First-principles data

Task: estimate the DFT-LDA result for Rh [Fm-3m].
Answer: density of states within about 0.4 eV of the Fermi level 1.441 states/eV per atom